Simulation summary

r²SCAN predicts that TiMo7N8 in P3m1, #156 has a N(E) within ~0.4 eV of EF of 0.438 states/eV per atom.
GGA-PBEsol gives ordered Hf0.5Ti0.5GeSi in F222, #22 a N(E) within ~0.4 eV of EF of 0.344 states/eV per atom.
r²SCAN+rVV10 predicts that PtTe in R-3m, #166 has a N(E) within ~0.4 eV of EF of 0.442 states/eV per atom.
PBE+D3(BJ) gives a Sb_Mo center in NbMoS2Se2 in P3m1, #156 (substitution level 1/4) (remark: doubtful: the cell isn't fully relaxed) a N(E) within ~0.4 eV of EF of 0.523 states/eV per atom.
r²SCAN predicts that rock-salt hafnium monocarbide has a N(E) within ~0.4 eV of EF of 0.114 states/eV per atom.
GGA-PBEsol predicts that NiAs-type nickel antimonide has a N(E) within ~0.4 eV of EF of 0.525 states/eV per atom.
r²SCAN predicts that Cu2NF in P-4m2, #115 has a N(E) within ~0.4 eV of EF of 0.345 states/eV per atom.
GGA-PBE predicts that ordered BiTa0.5Nb1.5Ge2Sb in I4mm, #107 has a N(E) within ~0.4 eV of EF of 0.302 states/eV per atom.
GGA-PBE predicts that a neutral V_Ge center in Hf2Ge in I4/mcm, #140 (-2% biaxial strain in the (001) plane, 24-atom supercell) has a N(E) within ~0.4 eV of EF of 0.561 states/eV per atom.
AM05 gives a neutral Mo vacancy in TiTaMo2Si8 in C222 (24-atom cell) a N(E) within ~0.4 eV of EF of 0.336 states/eV per atom.
GGA-PBEsol gives MnP-type PdGe in Pnma a N(E) within ~0.4 eV of EF of 0.280 states/eV per atom.
r²SCAN gives Pd7PtGe4Si4 in Pm, #6 a N(E) within ~0.4 eV of EF of 0.256 states/eV per atom.